Simulation summary

α-cristobalite SiO2(101) slab with single (Q3) silanols at a coverage of 4.9 nm⁻², C atom (in C5MoO5; bonded to O and Mo; C-O 1.15 Å, C-Mo 1.96 Å) of the adsorbed product of the step Mo(CO)6 → Mo(CO)5* + CO, surface concentration Γ = 0.61 nm⁻²
functional: r²SCAN on r²SCAN+rVV10 geometries
remark: the product may have lower forms
ground-state QTAIM charge of C: 0.84 e
atoms-in-molecules (AIM) charge on C with the core vacancy present and its charge counted: 0.26 e
Bader electron gain ΔN of the adsorbate in response to core ionization (overestimates the transferred charge): 0.08

hydroxylated α-Al2O3(0001), with 15.3 bridging OH per nm², C atom (in C3H7Cl2Si; bonded to 3 H and C) of the adsorbed product of the step O-H* + Si(nPr)Cl3 → O-Si(nPr)Cl2* + HCl, coverage 0.73 per nm²
functional: r²SCAN on r²SCAN+rVV10 geometries
remark: the product may have lower forms
ground-state QTAIM charge of C: -0.02 e
atoms-in-molecules (AIM) charge on C with the core vacancy present and its charge counted: -1.10 e
Bader electron gain ΔN of the adsorbate in response to core ionization (overestimates the transferred charge): 0.08

pristine Rh(111), C atom (bonded to N and 2 C, and to Rh of the surface; one of 2 alike) of intact adsorbed benzotriazole, surface concentration Γ = 1.01 nm⁻²
functional: r²SCAN on r²SCAN+rVV10 geometries
ground-state QTAIM charge of C: 0.31 e
atoms-in-molecules (AIM) charge on C with the core vacancy present and its charge counted: -0.80 e
Bader electron gain ΔN of the adsorbate in response to core ionization (overestimates the transferred charge): 0.91
range of initial-state C 1s core-level shifts among like atoms (max − min): 0.28 eV

4H-CSi, substitutional boron on the silicon site complexed with substitutional oxygen on the carbon site, 4H host, complex of charge +1 spanning the Si site (4 C atoms 1.88–1.89 Å away) and the C site (4 Si atoms 1.88–1.90 Å away)
functional: r²SCAN
mean Bader charge per atom for 3 C atoms lying 2.2 Å from the defect center: -2.62 e
mean Bader charge per atom for 3 Si atoms lying 2.5 Å from the defect center: 2.80 e
mean Bader charge per atom for 4 C atoms lying 3.2 Å from the defect center: -2.72 e
mean Bader charge per atom for 2 C atoms lying 3.7 Å from the defect center: -2.74 e
mean Bader charge per atom for 3 Si atoms lying 3.8 Å from the defect center: 2.72 e
mean Bader charge per atom for 2 C atoms lying 4.0 Å from the defect center: -2.73 e

bixbyite-phase Y2O3(111) after hydroxylation, with 3.1 OH/nm² in bridging positions, C atom (in C2H5S; bonded to 3 H and C) of the adsorbed product of the step OH* + EtSH → SEt* + H2O, surface concentration Γ = 0.52 nm⁻²
functional: r²SCAN on r²SCAN+rVV10 geometries
remark: the product may have lower forms
ground-state QTAIM charge of C: 0.06 e
atoms-in-molecules (AIM) charge on C with the core vacancy present and its charge counted: -1.12 e
Bader electron gain ΔN of the adsorbate in response to core ionization (overestimates the transferred charge): 0.12

bare CoSi2(111), ending in a Si-Co-Si trilayer, C atom (bonded to O and Co; C-O 1.14 Å, C-Co 1.75 Å) of intact adsorbed Co(CO)3(NO), coverage 0.91 per nm²
functional: r²SCAN on r²SCAN+rVV10 geometries
remark: at best metastable, as a reacted form is lower
ground-state QTAIM charge of C: 0.97 e
atoms-in-molecules (AIM) charge on C with the core vacancy present and its charge counted: 0.31 e
Bader electron gain ΔN of the adsorbate in response to core ionization (overestimates the transferred charge): 0.86

bare Mo(110), C atom (bonded to 3 H and Si; one of 3 alike) of intact adsorbed SiMe3(OMe), coverage 0.89 per nm²
functional: r²SCAN on r²SCAN+rVV10 geometries
remark: the hole is probably overscreened in this small cell; a charge-transfer final state, so the main line may lie higher
atoms-in-molecules (AIM) charge on C with the core vacancy present and its charge counted: -1.42 e
Bader electron gain ΔN of the adsorbate in response to core ionization (overestimates the transferred charge): 0.53

Ir(111)-(2×2)-O (θ = 1/4, fcc sites), C atom (bonded to 3 H and C) of intact adsorbed EtSH, surface concentration Γ = 0.98 nm⁻²
functional: r²SCAN on r²SCAN+rVV10 geometries
remark: the hole is probably overscreened in this small cell
atoms-in-molecules (AIM) charge on C with the core vacancy present and its charge counted: -1.11 e
Bader electron gain ΔN of the adsorbate in response to core ionization (overestimates the transferred charge): 0.44

amorphous HfO2 with a surface fluorine density of 6.7 nm⁻², C atom (bonded to H and 2 C; one of 3 alike) of intact adsorbed pyridine, surface concentration Γ = 0.84 nm⁻²
functional: r²SCAN on r²SCAN+rVV10 geometries
remark: one small patch, and a learned potential made the glass; the surface is metastable, as it has a lower form
ground-state QTAIM charge of C: -0.02 e
atoms-in-molecules (AIM) charge on C with the core vacancy present and its charge counted: -1.26 e
Bader electron gain ΔN of the adsorbate in response to core ionization (overestimates the transferred charge): 0.12
range of initial-state C 1s core-level shifts among like atoms (max − min): 0.35 eV

pristine Ru(0001), C atom (in C3H9Si; bonded to 3 H and Si, and to Ru of the surface; one of 2 alike) of reacted SiHMe3 (split into C3H9Si (on Ru) and H (on Ru)), surface concentration Γ = 0.99 nm⁻²
functional: r²SCAN on r²SCAN+rVV10 geometries
remark: other products may be lower
ground-state QTAIM charge of C: -0.76 e
atoms-in-molecules (AIM) charge on C with the core vacancy present and its charge counted: -1.38 e
Bader electron gain ΔN of the adsorbate in response to core ionization (overestimates the transferred charge): 0.59

bare Si(100), with buckled dimers (p(2×2)), C atom (bonded to H, 2 C and Co; one of 4 alike) of intact adsorbed CoCp(CO)2, coverage 0.85 per nm²
functional: r²SCAN on r²SCAN+rVV10 geometries
remark: partly dissociated, with a bond stretched by over 18%
ground-state QTAIM charge of C: -0.04 e
range of initial-state C 1s core-level shifts among like atoms (max − min): 0.22 eV

gaseous triethylborane (BEt3), C atom (bonded to 2 H, C and B; one of 3 alike), isolated molecule
functional: r²SCAN on r²SCAN+rVV10 geometries
ground-state QTAIM charge of C: -0.62 e
atoms-in-molecules (AIM) charge on C with the core vacancy present and its charge counted: -1.33 e

bare Cu(111), C atom (bonded to 3 H and I) of intact adsorbed CH3I, coverage 1.14 per nm²
functional: r²SCAN on r²SCAN+rVV10 geometries
ground-state QTAIM charge of C: -0.23 e
atoms-in-molecules (AIM) charge on C with the core vacancy present and its charge counted: -1.17 e
Bader electron gain ΔN of the adsorbate in response to core ionization (overestimates the transferred charge): 0.93

pristine MgO(100), C atom (in C2H3O2; bonded to 2 O and C) of reacted acetic acid (split into C2H3O2 (on Mg) and H (on O)), surface concentration Γ = 0.71 nm⁻²
functional: r²SCAN on r²SCAN+rVV10 geometries
remark: other products may be lower
ground-state QTAIM charge of C: 1.67 e

bare NiAl(110), C atom (bonded to 2 H, and to 2 Ni and Al of the surface) of intact adsorbed CH2, coverage 1.08 per nm²
functional: r²SCAN on r²SCAN+rVV10 geometries
ground-state QTAIM charge of C: -0.82 e
atoms-in-molecules (AIM) charge on C with the core vacancy present and its charge counted: -1.39 e
Bader electron gain ΔN of the adsorbate in response to core ionization (overestimates the transferred charge): 0.85

pristine am-InGaZnO4 surface, C atom (in CH3; bonded to 3 H, and to In of the surface) of reacted ZnMe2 (split into CH3Zn (on O) and CH3 (on In)), surface concentration Γ = 0.86 nm⁻²
functional: r²SCAN on r²SCAN+rVV10 geometries
remark: one small patch, and a learned potential made the glass; other products may be lower
ground-state QTAIM charge of C: -0.39 e
atoms-in-molecules (AIM) charge on C with the core vacancy present and its charge counted: -1.22 e
Bader electron gain ΔN of the adsorbate in response to core ionization (overestimates the transferred charge): 0.43

gaseous N,N'-di-tert-butylacetamidine (HtBu-amd), C atom (bonded to 3 H and C; C-C 1.53 Å; the 3rd highest in binding energy of 3 such; one of 2 alike), gas phase, single molecule
functional: r²SCAN on r²SCAN+rVV10 geometries
ground-state QTAIM charge of C: 0.00 e
atoms-in-molecules (AIM) charge on C with the core vacancy present and its charge counted: -1.09 e

gaseous vinyltrimethylsilane (SiMe3(vinyl)), C atom (bonded to 3 H and Si; one of 3 alike), gas phase, single molecule
functional: r²SCAN on r²SCAN+rVV10 geometries
ground-state QTAIM charge of C: -0.72 e
atoms-in-molecules (AIM) charge on C with the core vacancy present and its charge counted: -1.40 e

gaseous acetylacetone (enol) (Hacac), C atom (bonded to 3 H and C; C-C 1.49 Å), gas phase, single molecule
functional: r²SCAN on r²SCAN+rVV10 geometries
ground-state QTAIM charge of C: 0.03 e
atoms-in-molecules (AIM) charge on C with the core vacancy present and its charge counted: -1.14 e

pristine W(110), C atom (in CH3Ga; bonded to 3 H and Ga) of reacted GaMe3 (split into CH3Ga (on W) and 2 × CH3 (on W)), surface concentration Γ = 0.88 nm⁻²
functional: r²SCAN on r²SCAN+rVV10 geometries
remark: other products may be lower
ground-state QTAIM charge of C: -0.42 e
atoms-in-molecules (AIM) charge on C with the core vacancy present and its charge counted: -1.20 e
Bader electron gain ΔN of the adsorbate in response to core ionization (overestimates the transferred charge): 0.84

pristine RuAl(110), C atom (in C10H9Co2O4; bonded to C and 2 Co, and to 2 Ru of the surface) of reacted dicobalt hexacarbonyl tert-butylacetylene (split into C10H9Co2O4 (on Al and Ru), 2 × CO (on Ru) and H (on Ru)), surface concentration Γ = 1.00 nm⁻²
functional: r²SCAN on r²SCAN+rVV10 geometries
remark: other products may be lower
ground-state QTAIM charge of C: -0.69 e
atoms-in-molecules (AIM) charge on C with the core vacancy present and its charge counted: -1.28 e
Bader electron gain ΔN of the adsorbate in response to core ionization (overestimates the transferred charge): 1.05

ZrO2(-111) (monoclinic, clean surface), C atom (in C5HF6O2; bonded to 3 F and C; one of 2 alike) of reacted hexafluoroacetylacetone (enol) (split into C5HF6O2 (on Zr) and H (on O)), surface concentration Γ = 0.75 nm⁻²
functional: r²SCAN on r²SCAN+rVV10 geometries
remark: other products may be lower
ground-state QTAIM charge of C: 1.86 e
atoms-in-molecules (AIM) charge on C with the core vacancy present and its charge counted: 0.91 e
Bader electron gain ΔN of the adsorbate in response to core ionization (overestimates the transferred charge): 0.12
range of initial-state C 1s core-level shifts among like atoms (max − min): 0.21 eV

pristine Co(0001), C atom (in CH3O2S; bonded to 3 H and S) of reacted MeSO3H (split into CH3O2S (on Co) and OH (on Co)), surface concentration Γ = 1.19 nm⁻²
functional: r²SCAN on r²SCAN+rVV10 geometries
remark: other products may be lower
ground-state QTAIM charge of C: -0.18 e
atoms-in-molecules (AIM) charge on C with the core vacancy present and its charge counted: -1.14 e
Bader electron gain ΔN of the adsorbate in response to core ionization (overestimates the transferred charge): 0.58

a-Si3N4 with 4.3 NH2/nm² and 4.3 NH/nm², C atom (bonded to 3 H and N; C-N 1.48 Å; one of 7 alike) of intact adsorbed Hf(NMe2)4, surface concentration Γ = 0.86 nm⁻²
functional: r²SCAN on r²SCAN+rVV10 geometries
remark: one small patch, and a learned potential made the glass; the surface is metastable, as it has a lower form; a bond of the surface opens
ground-state QTAIM charge of C: 0.26 e
atoms-in-molecules (AIM) charge on C with the core vacancy present and its charge counted: -0.82 e
Bader electron gain ΔN of the adsorbate in response to core ionization (overestimates the transferred charge): 0.12
range of initial-state C 1s core-level shifts among like atoms (max − min): 0.34 eV